First-principles data

Within PBEsol, Ru substituting for Cu at the Σ5 (210)[001] symmetric tilt grain boundary in fcc Cu (one Ru atom per 0.14 nm² of boundary, pulled along its normal at 0 K with the lateral lattice held, 30-site bicrystal 3.6 Å across at its narrowest with boundaries 12 Å apart) (remark: not checked against measurements; usually a few % past an instability) is found to have an ideal tensile strength (the highest normal stress) of 23.3 GPa. perfect body-centred cubic Mo (pulled normal to (110) at 0 K with the lateral lattice held and no shear, in its smallest cell, which allows no slip) was studied in RPBE (remark: not checked against measurements), where its ideal tensile strength (the highest normal stress) equals 40.9 GPa. the indium nitride InN (space group P6₃mc, #186) (wurtzite structure, in tension along [10-10], other stresses relaxed) was studied in PBEsol (remark: the same calculation in r2SCAN missed its lab check), where its ideal tensile strength (first peak of the true stress) equals 23.1 GPa. An ordered alloy with Pt on 1 of 16 Ru sites in Ru (space group P63/mmc) (neutral Ru15Pt cell of symmetry P-6m2, in tension along [0001], other stresses relaxed) was studied in r2SCAN (remark: not checked against measurements; earlier instabilities weren't tested; the pure host has one before its peak), where its ideal tensile strength (first peak of the true stress) equals 38.6 GPa, its engineering tensile strain at the peak stress equals 10 % and its change in the ideal tensile strength from the pure host's equals -15.2 %. Within r2SCAN, CuZn (space group Pm-3m) (in tension along [111], other stresses relaxed) (remark: this method missed its lab check; in r2SCAN an instability sets in before the peak) is found to have an ideal tensile strength (first peak of the true stress) of 16.4 GPa and a ratio of the ideal strength to the Young's modulus of 0.062. Within RPBE, Ni₂Al₃ intermetallic (space group P3̄m1, #164) (D513 structure, in tension along [0001], other stresses relaxed) (remark: the same calculation in r2SCAN missed its lab check) is found to have an ideal tensile strength (first peak of the true stress) of 20.2 GPa. Within PBEsol, NiAl₃ intermetallic (space group Pnma, #62) (cementite-type structure, axes c < a < b, in tension along [010], other stresses relaxed) (remark: the same calculation in r2SCAN missed its lab check; in r2SCAN an instability sets in before the peak) is found to have an ideal tensile strength (first peak of the true stress) of 13.9 GPa. NbAl₃ intermetallic (space group I4/mmm, #139) (D022 structure, in tension along [101], other stresses relaxed) was studied in PBEsol (remark: the same calculation in r2SCAN missed its lab check), where its ideal tensile strength (first peak of the true stress) equals 21.1 GPa. Within r2SCAN, the cadmium selenide CdSe (space group F4̄3m, #216) (in tension along [100], other stresses relaxed) (remark: this method missed its lab check; in r2SCAN an instability sets in before the peak) is found to have an ideal tensile strength (first peak of the true stress) of 18.9 GPa and a ratio of the ideal strength to the Young's modulus of 0.775. Cu₃Sn intermetallic (space group Pmmn, #59) (D0a structure, axes b < c < a, in tension along [100], other stresses relaxed) was studied in r2SCAN (remark: this method missed its lab check), where its ideal tensile strength (first peak of the true stress) equals 5.92 GPa and its ratio of the ideal strength to the Young's modulus equals 0.046. Within PBEsol, IrAl₃ intermetallic (space group P6₃/mmc, #194) (Na3As-type structure, in tension along [0001], other stresses relaxed) (remark: the same calculation in r2SCAN missed its lab check) is found to have an ideal tensile strength (first peak of the true stress) of 25.0 GPa. Within RPBE, ordered As-for-W substitution (1 per 16 W sites) in W (space group Im3̄m, #229) (neutral W15As cell of symmetry Pm-3m, in tension along [100], other stresses relaxed) (remark: not checked against measurements; earlier instabilities weren't tested) is found to have an ideal tensile strength (first peak of the true stress) of 21.7 GPa, an engineering tensile strain at the peak stress of 13.6 % and a change in the ideal tensile strength from the pure host's of -20.9 %.